Within PBEsol on HSE06 geometries, Ge on Al's site next to Ti on Al's site in wurtzite AlN in P63mc (charge -1, spin 1/2, about Cs symmetry, nucleus: N with 3 Al at 1.86 to 1.88 Å and 1 Ti at 2.06 Å, 2.06 Å from the atom with the most spin, mean of 2 alike) is found to have an isotropic ¹⁴N hyperfine coupling a of -1.10 MHz, an axial ¹⁴N hyperfine coupling b (A∥ = a + 2b) of 1.16 MHz, a quadrupole coupling eQVzz/h of ¹⁴N of -0.52 MHz and a net spin on the atom (in its Voronoi cell) of 0.028 electrons.